HSE06 predicts that Ti-site W (10-fold site) in Cu4Ti3 (I4/mmm) (1 out of 15) (remark: doubtful) has a total spin moment per cell of 1.332 μB. EV93 predicts that a neutral Cr vacancy (4-fold site) in KCr3O8 (P-1) (36-atom cell) has a total spin moment per cell of 4.996 μB and a largest atomic spin magnetic moment of 2.664 μB. r²SCAN gives a neutral O vacancy defect (4-fold site) in Sc2SiO5 (I41/amd) (32-site supercell) (remark: doubtful: the moment doesn't fit the electron count, so bands are partly filled on this k-mesh) a total spin moment per cell of 1.335 μB and a largest atomic spin magnetic moment of 0.120 μB. PBEsol predicts that a neutral Mg interstitial in Mg2OS (Pmmn) (32-atom cell) (remark: doubtful: the moment doesn't fit the electron count, so bands are partly filled on this k-mesh) has a total spin moment per cell of 0.738 μB and a largest atomic spin magnetic moment of 0.121 μB. PBEsol predicts that Zn-site Mo in wurtzite ZnSe (1 out of 18) (remark: doubtful: a missing or small moment may come from starting with too little spin, or none) has a total spin moment per cell of 0.250 μB and a largest atomic spin magnetic moment of 0.167 μB. mBEEF predicts that neutral H in an interstitial position in BiMnNa (P4/nmm) (24-site supercell) (remark: doubtful) has a total spin moment per cell of 0.333 μB and a largest atomic spin magnetic moment of 4.107 μB. PBEsol+SOC predicts that a neutral Y-on-K antisite in YKFr2Br6 (Fm-3m) (40-site supercell) (remark: doubtful: the moment doesn't fit the electron count, so bands are partly filled on this k-mesh) has a total spin moment per cell of 1.738 μB, a largest atomic spin magnetic moment of 0.601 μB and a largest absolute orbital contribution to an atom's magnetic moment of 0.111 μB. AM05 gives a neutral Ge vacancy defect in RhAgGeS4 (Imma) (28-site supercell) (remark: doubtful: the moment doesn't fit the electron count, so bands are partly filled on this k-mesh) a total spin moment per cell of 0.989 μB and a largest atomic spin magnetic moment of 0.157 μB. PBEsol predicts that a neutral Hg vacancy defect in SnHgBaS4 (Ama2) (28-site supercell) (remark: doubtful: the moment doesn't fit the electron count, so bands are partly filled on this k-mesh) has a total spin moment per cell of 1.289 μB and a largest atomic spin magnetic moment of 0.220 μB. r²SCAN predicts that S-site Br (next to 2 Cr and 1 Sb) in CrSbS3 (Pnma) (1 out of 24) (remark: doubtful: the moment doesn't fit the electron count, so bands are partly filled on this k-mesh) has a total spin moment per cell of 24.56 μB and a largest atomic spin magnetic moment of 2.953 μB. HISS predicts that Zr-site Ti in MoZr2B6 (P6/mmm) (1 out of 12) (remark: doubtful: the cells may be in different spin or electronic states, so their differences needn't come from the stated change) has a total spin moment per cell of 4.872 μB. PBEsol gives Ni-site Al in wolframite WNiO4 (1 out of 4) (remark: not the ground state) a total spin moment per cell of 5 μB and a largest atomic spin magnetic moment of 1.377 μB. r²SCAN predicts that vanadium-site Te in V2ZnO6 (C2) (1 out of 8) has a total spin moment per cell of 0.998 μB and a largest atomic spin magnetic moment of 0.150 μB. HSE06 gives Hf-site Ta in tetragonal HfSrO3 (25% Ta doping) (remark: doubtful: the k-mesh, or the interpolation on it, may be too coarse) a total spin moment per cell of 0.000 μB and a largest atomic spin magnetic moment of 0.000 μB. r2SCAN+D3(BJ)-ATM gives Mo-site Ca in layered hexagonal MoMgN2 (1 out of 8) (remark: doubtful: the moment doesn't fit the electron count, so bands are partly filled on this k-mesh) a total spin moment per cell of 2.125 μB and a largest atomic spin magnetic moment of 0.362 μB. SCAN+rVV10 gives O-site As (site 1 of 2) in Rh2O3(II)-type Al2O3 (1 out of 24) a total spin moment per cell of 1 μB and a largest atomic spin magnetic moment of 0.313 μB.